## I loss from SiBr<sub>2</sub>I* to give SiBr<sub>2</sub>* and I* on the Si-terminated (210) facet of TiSi (axis convention b < c < a)
rev-vdW-DF2 results
remark: not checked against measurements
reaction energy with each species adsorbed separately: -0.19 eV

## S in place of one Si atom 1.9 Å below the Si-terminated NbSi2(10-12) surface
r2SCAN+rVV10 on rescaled rev-vdW-DF2 geometries results
remark: the same calculation in rev-vdW-DF2 missed its lab check on pure metals
formation energy of substitutional S on the Si site relative to H<sub>2</sub>S(g) − H<sub>2</sub>(g) and Si(s): 0.08 eV
impurity segregation energy, E(this site) − E(same site type 4.1 Å deep): -0.32 eV

## gas-phase dissociative electron attachment e⁻ + TaF4(NHtBu) → TaF3(NHtBu)⁻ + F
B2GP-PLYP-D3(BJ)//ωB97X-D3(BJ) results
remark: not checked against measurements
0 K thermochemical limit for the reaction: 4.85 eV

## h-boron nitride in P6<sub>3</sub>/mmc, Sb<sub>B</sub>, at the chemical-potential limit giving the lowest formation energy, Δμ(Sb) = 0 eV, Δμ(B) = -1.77 eV (elemental references)
r2SCAN+rVV10 with HSE06 band edges results
remark: not converged with the cell's size; an unsure finite-size correction; not checked against measurements
E<sub>f</sub>(q = +2, E<sub>F</sub> = E<sub>VBM</sub>): 3.91 eV
E<sub>f</sub>(q = -3, E<sub>F</sub> = E<sub>VBM</sub>): 20.92 eV

## WCl<sub>6</sub> on O-precovered Ru(0001) (quarter monolayer, hcp hollows, 2×2 periodicity), coverage 0.99 per nm², reacted: split into WCl4 (on O and Ru) and 2 × Cl (on Ru), 2 W-Cl bonds opened
rev-vdW-DF2 results
shortest bond from adsorbate W to surface Ru: 2.54 angstrom

## fcc iridium in Fm-3m, Vac<sub>Ir</sub>-Sn<sub>Ir</sub>, in the energetically most favorable arrangement on its migration route
DFT (PBEsol) results
remark: this method missed its lab check
lowest eigenvalue of the elastic dipole tensor (positive for lattice expansion): -4.1 eV
median of the three elastic dipole tensor eigenvalues (positive when the crystal tends to expand): 0.1 eV
elastic dipole tensor, max. principal value (> 0 for expansion): 1.1 eV

## free-standing (001) slab of monoclinic (P21/c) ZrO<sub>2</sub> with 6 cation layers, uncovered surfaces, 2×1 periodic cell
HSE06 on r2SCAN+rVV10 geometries results
remark: not checked against measurements
surface energy γ (mean of both faces): 1.44 J m⁻²
relative energy ΔE referenced to monoclinic P21/c bulk: 400.7 meV per cation
vacuum-level difference ΔE<sub>vac</sub> between the two sides (absolute value): 0.00 eV

## interstitial H near the interface of Al2O3 on Si(001), 1.5 Å into the amorphous Al2O3 from interface 2, the lower (001) face of Si against Al2O3, bonded to 1 O at charge +1, bonded to 1 Si at charge -1
HSE06 hybrid DFT results
remark: one site in one model
net spin polarization N↑ − N↓ in charge state +1: 0.00 μ_B
nearest-neighbor distance of the H atom, to O, charge state +1: 0.991 angstrom
net atomic charge on the H atom from IAO population analysis, charge state +1: 0.41 e

## Langmuir–Hinshelwood step H<sub>2</sub>O* + I* → HI* + OH* on the Al-terminated (110) face of γ-TiAl
RPBE//rev-vdW-DF2 results
remark: a lower minimum lies just before the saddle
activation energy relative to the separately adsorbed reactants: 0.72 eV

## amorphous Si<sub>3</sub>N<sub>4</sub> with 4.3 NH<sub>2</sub> and 4.3 NH per 100 Å² of surface, reaction N-H* + Ru(EtCp)2 → N-Ru(EtCp)* + EtCpH (Ru(EtCp)2 = bis(ethylcyclopentadienyl)ruthenium) at a full inhibitor layer of 2,2,6,6-tetramethyl-3,5-heptanedione (enol) (bound by Hthd + NH2* → C11H19O2* + NH3; 1.7 per nm²), in-plane cell area 1.16 nm², pressure of the gas 10 Pa
transition-state theory on optB88-vdW//r2SCAN+rVV10 results
remark: not checked against measurements; from a constrained structure, not a true saddle; its edge-sharing tetrahedra may be unusually reactive; one patch of a glass that a learned potential made; the final products' energy is unknown; the slab has a lower form; with estimated vibrations
log10 of the net turnover frequency in s⁻¹ at 150 °C, neglecting competing reactions: -87.6
log10 of the net turnover frequency in s⁻¹ at 250 °C, neglecting competing reactions: -71.1
log10 of the net turnover frequency in s⁻¹ at 350 °C, neglecting competing reactions: -59.9

## Al<sub>2</sub>O<sub>3</sub> (amorphous, 7.2 surface OH per nm²), Sn atom (bonded to 4 Cl, and to O of the surface) of intact adsorbed SnCl4, areal coverage of 0.90 per square nanometer
r2SCAN+rVV10 results
remark: one small patch, and a learned potential made the glass; the surface is metastable, as it has a lower form
minimum Sn–Cl bond length: 2.34 angstrom
maximum Sn–Cl bond length: 2.39 angstrom
r(Sn_ads–O_surf): 2.20 angstrom
vertical offset Δz from the highest non-H atom of the pre-adsorption surface: 0.1 angstrom

## first transition state in the aqueous cleavage of the Ga-O bond of [Ga(OH)3-OSi(OH)3]⁻ (a cluster model of a silicate of Ga) by H3PO4, 3 further explicit waters, etchant at 1 mol/L, a path on which the metal first binds the new group; at this point: Ga-O forms
ωB97M-V/SMD//B3LYP-D4 results
WBI of the Ga–O bond to the leaving group: 0.59
q<sub>IAO</sub>(central Ga): 1.36 e
q<sub>IAO</sub>(leaving O): -1.00 e
Wiberg bond index of the forming Ga–O bond: 0.10

## amorphous HfO<sub>2</sub> surface bearing 6.7 OH groups per nm², reaction O-H* + Ti(OiPr)4 → O-Ti(OiPr)3* + iPrOH (first ligand exchange), 1.19 nm² simulation cell
r2SCAN+rVV10 results
remark: crowded by its periodic images; one patch of a glass that a learned potential made
Bader net atomic charge on the reacting Ti atom, transition state: 2.32 e

## ZrO<sub>2</sub>:(Y,F) in the polar Pca2₁ phase, 12.5% cation-site Y and 6.25% anion-site F, fully relaxed Zr<sub>28</sub>Y<sub>4</sub>O<sub>60</sub>F<sub>4</sub> supercell, one special quasi-random structure
r2SCAN+rVV10 results
mean Bader charge on Y atoms: 2.26 e
mean Bader charge on Zr atoms: 2.69 e
mean Bader charge on O atoms: -1.35 e
mean Bader charge on F atoms: -0.82 e

## a-InGaZnO<sub>4</sub> at a low density of 5.53 g/cm³, O atom (bonded to 1 In and 2 Ga; 3.21 Å from the defect) at interstitial H (charge -1; as H on metal; nearest metals In at 1.8 Å, In at 2.1 Å, Zn at 2.9 Å, In at 3.4 Å and In at 3.5 Å)
HSE06 on r2SCAN geometries results
remark: such values missed their lab check; a learned potential made the glass; usually not the lowest form at this charge
¹⁷O quadrupole coupling constant (C_Q): 5.94 MHz

## hydroxylated tetragonal SrTiO3(001), SrO-ended, with 3.3 OH that bridge two Sr and 3.3 lattice OH per nm², etch step *Sr + *OH + HF(g) + H2O(g) → *Sr-F + H2O(g) + H2O(g) (HF turning OH into H2O, with H2O as the proton's relay, with its F going to Sr), in-plane supercell area: 1.21 nm2
RPBE//r2SCAN+rVV10 results
remark: not checked against measurements; a higher saddle may lie on the way; the saddle covers only a later part of the step; the saddle may be that of another motion; the surface is metastable, as it has a lower form
activation energy from the initial state: 0.04 eV
energy of the TS referenced to the separated reactants: -1.50 eV
overall activation barrier including product desorption (maximum energy increase from any state to a subsequent one): 0.71 eV

## electron attachment to an isolated Si(SiH<sub>3</sub>)F<sub>2</sub> molecule with dissociation into neutral SiF<sub>2</sub> and the SiH<sub>3</sub>⁻ anion
r2SCAN-D4//ωB97X-D3(BJ) results
remark: not checked against measurements
0 K thermochemical limit for the reaction: 0.11 eV

## a parallel bilayer of MgCl2 on H-MoTe2 in AbA AbC stacking, sites lettered from the bottom, anions in capitals, strained to a common lattice
r2SCAN+rVV10 results
remark: not checked against measurements
energy with respect to AbA BcA stacking: 51.20 meV per unit cell
vertical distance between the nearest atomic planes of adjacent layers: 3.994 angstrom
electrostatic potential difference (vacuum above minus vacuum below): 82.5 mV

## isolated system of one neutral potassium atom and one neutral titanium atom, lowest electronic state found, relative to the separated-atom limit
scalar-relativistic PBE0 results
remark: not checked against measurements
interatomic potential energy U(r) at r = 1.8 Å: 3.911 eV
interatomic potential energy U(r) at r = 2 Å: 1.860 eV
interatomic potential energy U(r) at r = 2.2 Å: 0.870 eV
interatomic potential energy U(r) at r = 2.4 Å: 0.295 eV
interatomic potential energy U(r) at r = 2.6 Å: -0.082 eV
interatomic potential energy U(r) at r = 2.8 Å: -0.326 eV

## 3C-carborundum in F-43m, H<sub>i</sub>, 3C polytype, charge 0, spin 1/2, about Cs symmetry, nucleus: Si with 4 C at 1.87 to 1.90 Å, 2.71 Å from the atom with the most spin, mean of 3 alike
HSE06 hybrid DFT results
remark: this charge is never the stable one; the cell is far too small for this state; the isotropic part lacks core polarization
²⁹Si principal hyperfine coupling constant (smallest in magnitude): -5.65 MHz
middle principal silicon-29 HFC value by magnitude: -5.80 MHz
silicon-29 hyperfine interaction along the principal axis of strongest coupling: -7.40 MHz

## amorphous indium gallium zinc oxide with an atomic ratio of In:Ga:Zn = 2:1:3, Zn atom (bonded to 5 O; to 4 O without the defect; 2.40 Å from the defect) at interstitial H (charge -1; as a hydroxyl; nearest metals Zn at 2.3 Å, Zn at 2.4 Å, Zn at 2.5 Å, In at 2.5 Å and Zn at 2.7 Å)
r2SCAN meta-GGA results
remark: not checked against measurements; a learned potential made the glass; it may ionize in a larger cell; metals trap two of the electrons, and in HSE06 such forms are almost never as stable as charge +1; includes a lasting rearrangement of the glass; without the cell's charged background, about 0.2 eV higher per unit of positive charge; with the core hole its sign may differ
initial-state chemical shift of the Zn 1s binding energy from its mean in the defect-free film: -0.59 eV
Zn 1s BE shift (initial state only, same atom, defective minus pristine): -0.51 eV

## the gas-phase reaction VCl3(SH) → VCl3 + SH
PBE0-D3(BJ) results
d(V-S) to the leaving ligand in the reactant: 2.183 angstrom
total Mayer-Wiberg bond order to the leaving ligand: 1.22
relaxed stretching force constant of the bond being broken: 234 N/m
net charge on the dissociating ligand in the undissociated reactant from Bader analysis: -0.30 e
electronic bond dissociation energy without fragment relaxation: 250 kJ mol⁻¹

## amorphous In-Zn oxide (In:Zn = 1:1), In atom (bonded to 5 O; to 6 O without the defect; 2.23 Å from the defect) at an O vacancy holding one H (charge +1; as H on metal; the missing O was bonded to 4 In; nearest metals In at 2.1 Å, In at 2.2 Å, In at 2.2 Å, In at 2.4 Å and Zn at 3.5 Å)
r2SCAN meta-GGA results
remark: such values missed their lab check, which had only other elements; a learned potential made the glass
C_Q(¹¹⁵In): -211 MHz
η (EFG): 0.55

## alpha-quartz SiO2 in P3221, Mg on Si's site next to interstitial H, net spin 1 μB at charge 0 and 0 μB at charge -1
DD-r2SCAN + one-dimensional multiphonon theory with HSE06 coupling results
remark: from an extrapolated curve; other routes probably dominate; near or past the s-wave limit, so it only shows fast capture; such values missed their lab check badly, and real capture can be far faster
direct multiphonon-emission cross section for valence-band hole capture at 300 K, q = -1: 1.9e-19 cm²

## TiRuSi in Ima2, at the r2SCAN equilibrium geometry, lattice constants ordered c < a < b
r2SCAN meta-GGA results
ballistic-limit conductance per cross-sectional area, current crossing the (001) plane: 0.148 ×10¹⁵ S/m²
ballistic-limit conductance per cross-sectional area, current crossing the (100) plane: 0.310 ×10¹⁵ S/m²
ballistic-limit conductance per cross-sectional area, current crossing the (010) plane: 0.120 ×10¹⁵ S/m²
ballistic-limit conductance per cross-sectional area, current crossing the (110) plane: 0.283 ×10¹⁵ S/m²
ballistic-limit conductance per cross-sectional area, current crossing the (101) plane: 0.242 ×10¹⁵ S/m²
ballistic-limit conductance per cross-sectional area, current crossing the (011) plane: 0.153 ×10¹⁵ S/m²

## diamond cubic Si in Fd-3m, B on Si's site next to a vacancy of Si, charge 0, spin 1/2, about Cs symmetry
DD-PBE0 on HSE06 geometries results
total spin population on the B atoms: 0.01 electrons
total spin population on the Si atoms: 0.99 electrons

## reaction Mo(acac)* + O* → Mo* + CH3C(O)2CHC(CH3)O* on Mo(321), acac: acetylacetonate
rev-vdW-DF2 results
remark: the barrier may be too low, as DFT didn't follow the whole path
molybdenum-oxygen distance in the activated complex (bond being broken): 2.71 angstrom
r(C···O) of the newly forming bond in the transition structure: 1.57 angstrom
absolute value of the transition-state imaginary frequency, frozen slab: 123 cm^-1
net charge on the adsorbate at the saddle point (Bader partitioning): -1.95 e
zero-point energy contribution to the forward activation barrier: 0.02 eV

## CoSi2 in Fm-3m, free-standing 1.23 nm thick (111) film, 12 atomic layers, both faces Si-terminated and cut 0.77 Å above the next Co layer, with 8.2 F atoms/nm² adsorbed in an ordered layer on the top face
PBEsol on rescaled r2SCAN geometries results
DOS at E<sub>F</sub> per conductor atom: 0.393 states/(eV atom)

## aqueous oxidation of the Si-Si bond of SiH2(OH)-SiH2CH3 (a cluster model of carbon-doped silicon) by HO2⁻, extra explicit H2O: 3, etchant: 1 mol/L, reaction type: multistep oxidation
ωB97M-V/C-PCM//B3LYP-D4 results
remark: this method missed its lab check; the change with temperature is unreliable
log10 of the Eyring rate constant per bond (s⁻¹) at 80 °C and 1 M etchant: 7.8

## gas-phase dissociation SiH2(iBu)⁺ → SiH(iBu)⁺ + H
ωB97M-V//ωB97X-D3(BJ) results
remark: not checked against measurements
dissociation energy at 0 K: 3.91 eV

## cyclic CH(SiI<sub>3</sub>)CHCHCHCH adsorbed on Si-terminated Mo<sub>3</sub>Si(110)
r2SCAN+rVV10//rev-vdW-DF2 results
remark: the same calculation in rev-vdW-DF2 missed its lab check on binding energies
harmonic-oscillator adsorption free energy at 10 Pa, 200 °C: -0.84 eV
harmonic-oscillator adsorption free energy at 10 Pa, 300 °C: -0.55 eV
harmonic-oscillator adsorption free energy at 10 Pa, 400 °C: -0.26 eV

## Hf(NMe2)4 adsorbed on fluorinated rutile TiO2(110), with 5.2 terminal F and 5.2 bridging F per nm², adsorbed without dissociation, 0.87/nm²
r2SCAN+rVV10 results
remark: not checked against measurements; the gap nearly closes, so it's sensitive to the cell and method; depends on the slab's thickness; the surface is metastable, as it has a lower form; at best metastable, as a reacted form is lower in r2SCAN+rVV10
ΔE<sub>ads</sub> (negative means binding): -2.85 eV